Crystal, Space group, Case, Method, Remark, Result
Si, Fd-3m, "ordered Ti-for-Si substitution (1 per 16 Si sites), neutral Si15Ti cell of symmetry F-43m, in shear on (111) along [11-2], other stresses relaxed", r²SCAN, the structure may change to another form before the highest stress, ΔV/V0 at shear strain γ = 21% -2.0 %; ΔV/V0 at shear strain γ = 21.4% -2.3 %; ΔV/V0 at shear strain γ = 21.8% -2.4 %; ΔV/V0 at shear strain γ = 22.5% -2.5 %; ΔV/V0 at shear strain γ = 23.5% -2.9 %; ΔV/V0 at shear strain γ = 24.5% -3.3 %
TaN, P-6m2, "WC-type structure, in biaxial tension in (0001), equal strains in the plane, free along its normal", r²SCAN, past the first instability in r2SCAN, relative volume change at 16% biaxial strain 29.9 %; relative volume change at 18% biaxial strain 34.0 %; relative volume change at 20% biaxial strain 38.2 %; relative volume change at 22% biaxial strain 42.4 %; relative volume change at 24% biaxial strain 46.7 %; relative volume change at 26% biaxial strain 50.9 %
AlN, P6_3mc, "ordered B-for-Al substitution (1 per 6 Al sites), wurtzite structure, neutral Al5BN6 cell of symmetry P31m, in tension along [0001], other stresses relaxed", r²SCAN, -, dilatation at 8.8% applied strain in tension 6.1 %
Ge, Fd-3m, "in uniaxial strain normal to (100), lateral lattice held", r²SCAN, -, dilatation at 36% applied strain in tension 36.0 %; dilatation at 39% applied strain in tension 39.0 %
GaAs, F-43m, "in biaxial tension in (100), equal strains in the plane, free along its normal", r²SCAN, -, relative volume change at 0.8% biaxial strain 0.9 %; relative volume change at 2% biaxial strain 2.2 %; relative volume change at 4% biaxial strain 4.4 %; relative volume change at 6% biaxial strain 6.4 %; relative volume change at 8% biaxial strain 8.1 %; relative volume change at 10% biaxial strain 9.8 %
C, Fd-3m, "in biaxial tension in (100), equal strains in the plane, free along its normal", r²SCAN, -, relative volume change at 24% biaxial strain 45.9 %; relative volume change at 26% biaxial strain 49.5 %; relative volume change at 28% biaxial strain 53.0 %; relative volume change at 30% biaxial strain 56.5 %; relative volume change at 32% biaxial strain 59.8 %
SiC, P6_3mc, "4H polytype, in compression along [0001], other stresses relaxed", r²SCAN, past the first instability in r2SCAN, ΔV/V0 at a compressive strain of 24% -14.5 %; ΔV/V0 at a compressive strain of 26% -14.8 %; ΔV/V0 at a compressive strain of 28% -14.8 %; ΔV/V0 at a compressive strain of 30% -14.4 %
Mo, Im-3m, "under a constant hydrostatic tension of 2 GPa, in shear on (112) along [-1-11], other stresses relaxed, stress and strain counted from the hydrostatic state", r²SCAN, -, ΔV/V0 at shear strain γ = 17.5% 1.1 %; ΔV/V0 at shear strain γ = 19.2% 1.3 %; ΔV/V0 at shear strain γ = 21% 1.5 %
Cu, Fm-3m, "under a constant hydrostatic pressure of 4 GPa, in tension along [111], other stresses relaxed, stress and strain counted from the hydrostatic state", r²SCAN, past the first instability in r2SCAN, dilatation at 12.5% applied strain in tension 7.6 %; dilatation at 15% applied strain in tension 9.4 %; dilatation at 17.5% applied strain in tension 11.1 %; dilatation at 18.1% applied strain in tension 11.6 %; dilatation at 18.8% applied strain in tension 12.1 %; dilatation at 20% applied strain in tension 13.1 %
NbN, Fm-3m, "in tension along [111], other stresses relaxed", r²SCAN, "in r2SCAN the structure is unstable, or nearly so, even before it's strained", dilatation at 45% applied strain in tension 20.9 %; dilatation at 47.5% applied strain in tension 22.7 %; dilatation at 50% applied strain in tension 24.3 %; dilatation at 52.5% applied strain in tension 26.1 %; dilatation at 55% applied strain in tension 27.9 %; dilatation at 57.5% applied strain in tension 29.7 %
AlAs, F-43m, "in tension along [110], other stresses relaxed", r²SCAN, -, dilatation at 28.1% applied strain in tension 5.9 %; dilatation at 28.7% applied strain in tension 5.4 %; dilatation at 29.4% applied strain in tension 5.0 %; dilatation at 30% applied strain in tension 4.6 %; dilatation at 31.2% applied strain in tension 3.0 %
Si3N4, P6_3/m, "β-Si3N4-type structure, in shear on (01-10) along [0001], other stresses relaxed", r²SCAN, -, ΔV/V0 at shear strain γ = 21% -1.5 %; ΔV/V0 at shear strain γ = 23.1% -1.8 %; ΔV/V0 at shear strain γ = 23.8% -1.9 %; ΔV/V0 at shear strain γ = 24.5% -2.1 %; ΔV/V0 at shear strain γ = 24.9% -2.2 %
Al, Fm-3m, "under a constant hydrostatic pressure of 8 GPa, in tension along [111], other stresses relaxed, stress and strain counted from the hydrostatic state", r²SCAN, -, dilatation at 15% applied strain in tension 9.2 %; dilatation at 17.5% applied strain in tension 11.0 %
Ta, Im-3m, "under a constant hydrostatic pressure of 4 GPa, in tension along [100], other stresses relaxed, stress and strain counted from the hydrostatic state", r²SCAN, -, dilatation at 15% applied strain in tension 3.9 %; dilatation at 16.5% applied strain in tension 4.2 %; dilatation at 17.5% applied strain in tension 4.3 %; dilatation at 18.1% applied strain in tension 4.4 %; dilatation at 18.8% applied strain in tension 4.4 %; dilatation at 20% applied strain in tension 4.5 %
CoSi2, Fm-3m, "fluorite-type structure, in biaxial tension in (100), equal strains in the plane, free along its normal", r²SCAN, past the first instability in r2SCAN, relative volume change at 26% biaxial strain 39.7 %; relative volume change at 28% biaxial strain 43.4 %; relative volume change at 30% biaxial strain 47.2 %
NiAl, Pm-3m, "in uniaxial strain normal to (111), lateral lattice held", r²SCAN, -, dilatation at 1.2% applied strain in tension 1.2 %; dilatation at 3% applied strain in tension 3.0 %; dilatation at 6% applied strain in tension 6.0 %; dilatation at 9% applied strain in tension 9.0 %; dilatation at 12% applied strain in tension 12.0 %